{"compound": "glassy Hf0.45Ti0.28La0.27O1.86", "method": "r2SCAN with HSE06's shift", "remark": "a learned potential made the glass", "computed Tauc gap [eV]": 4.51, "refractive index at 633 nm": 2.131}
{"compound": "glassy zirconium scandium oxynitride (Zr0.87Sc0.13O0.793N0.762)", "method": "r2SCAN with HSE06's shift", "remark": "a learned potential made the glass", "computed Tauc gap [eV]": 3.13, "refractive index at 633 nm": 2.570}